DFT results

Calculations on orthorhombic CsFeF3 (No. 44) with PBE yield a theoretical density of 4.28 g/cc, an E_compound − E_competing phases of 69 meV atom⁻¹ and an atomization energy per atom of 4.11 eV per atom.
Calculations on triclinic W5Sb2S11Br2 (No. 1) with PBE yield a theoretical density of 4.50 g/cc, an E_compound − E_competing phases of 33 meV atom⁻¹ and an atomization energy per atom of 4.89 eV per atom.
With r2SCAN+U, we obtain for orthorhombic ZnFeRuO4 (No. 74) a theoretical density of 6.25 g/cc, an E_compound − E_competing phases of 42 meV atom⁻¹ and a D(E_F) of 0.13 per eV per atom.
With r2SCAN+U, we obtain for NaSrMnRuO6 (P1) a theoretical density of 5.48 g/cc and a D(E_F) of 0.028 per eV per atom.
Calculations on orthorhombic Rb2NiP2 (No. 62) with r2SCAN yield a theoretical density of 3.50 g/cc, an E_compound − E_competing phases of 13 meV atom⁻¹ and an atomization energy per atom of 3.14 eV per atom.
With r2SCAN, we obtain for Ca3Mg2N2F4 (Immm) (no spin) a theoretical density of 2.94 g/cc and an atomization energy per atom of 4.81 eV per atom.
Calculations on trigonal KLiBeF4 (No. 143) with r2SCAN yield a theoretical density of 2.65 g/cc and an atomization energy per atom of 4.70 eV per atom.
Calculations on orthorhombic Fe(OH)2F (No. 20) with r2SCAN yield a theoretical density of 2.84 g/cc, an E_compound − E_competing phases of 77 meV atom⁻¹ and an atomization energy per atom of 4.15 eV per atom.